Calculated properties

Within r2SCAN, a neutral Te self-interstitial in Ge2STe [Cc] (32-atom supercell, elemental reference states) (remark: doubtful: it includes the strain energy of another functional's geometry) is found to have a formation energy of 2.39 eV. Within N12, a neutral Ca-on-Cu antisite in A-site-ordered perovskite CaCu3Mn4O12 (40-atom supercell, elemental reference states) (remark: doubtful: it includes the strain energy of another functional's geometry) is found to have a formation energy of -4.43 eV. Within r²SCAN+D3(BJ), a neutral I-on-Cl antisite (site 2 of 3) in VCl2I [Amm2] (32-atom cell, from the pure elements) is found to have a formation energy of 1.03 eV. The neutral Hg vacancy (next to 4 S) in Hg3S4Te4Zn5 [Pm] (32-atom supercell, elemental reference states) was studied in r2SCAN (remark: doubtful), where its formation energy equals 1.80 eV. Within PBEsol, a neutral Cu vacancy in Ti2MnPt2CuAl2 [P-4m2] (32-atom cell, from the pure elements) is found to have a formation energy of 0.12 eV. Within SevenNet-l3i5 (machine-learned potential), the neutral N vacancy (site 5 of 6) in scandium aluminum nitride (Sc5Al3N8) [P4mm] (32-atom supercell, elemental reference states) is found to have a formation energy of 3.70 eV. The neutral Hf vacancy (site 2 of 2) in Hf2S4Se2Sn [Cm] (27-atom supercell, elemental reference states) was studied in r²SCAN+rVV10 (remark: doubtful: it includes the strain energy of another functional's geometry), where its formation energy equals 7.14 eV. Within MACE-MPA-0 (machine-learned potential), the neutral Ca vacancy in Ba-Ca-Ga compound Ba3CaGa3 [P6_3/mmc] (42-atom supercell, elemental reference states) is found to have a formation energy of 0.31 eV. A neutral La self-interstitial in lanthanum tin oxide (La3SnO2) [I4/mmm] (30-atom supercell, elemental reference states) was studied in optPBE-vdW (remark: doubtful: it includes the strain energy of another functional's geometry), where its formation energy equals 3.46 eV. The neutral Al vacancy (site 2 of 3) in Ru-Cu-Al compound RuCu4Al10 [I4/mmm] (30-atom supercell, elemental reference states) was studied in BEEF-vdW (remark: doubtful: it includes the strain energy of another functional's geometry), where its formation energy equals 1.72 eV. Within PBEsol, the neutral Sn vacancy in Pt-Al-Sn compound Pt9AlSn2 [P4/mmm] (24-atom supercell, elemental reference states) is found to have a formation energy of 2.98 eV. The neutral Ge vacancy in strontium ruthenium germanide (SrRuGe3) [P6_3/mmc] (30-atom supercell, elemental reference states) was studied in optB88-vdW (remark: doubtful: it includes the strain energy of another functional's geometry), where its formation energy equals 1.30 eV. Within r2SCAN, the neutral Cd vacancy (site 2 of 2) in cadmium mercury telluride (Cd4HgTe5) [I-4m2] (30-atom supercell, elemental reference states) is found to have a formation energy of 2.88 eV. A neutral Cu vacancy (7-fold site) in Y2Cu2GeSn [P3m1] (24-atom cell, from the pure elements) was studied in LDA (remark: doubtful: it includes the strain energy of another functional's geometry), where its formation energy equals 1.04 eV. The neutral Sb vacancy (site 2 of 3) in InS2Sb3Te4 [P1] (30-atom supercell, elemental reference states) was studied in rVV10, where its formation energy equals 1.54 eV. Within HSE06, the neutral Cd vacancy (site 3 of 7) in Cd7SeTe7Zn [R3m] (48-atom supercell, elemental reference states) (remark: doubtful: it includes the strain energy of another functional's geometry) is found to have a formation energy of 3.43 eV.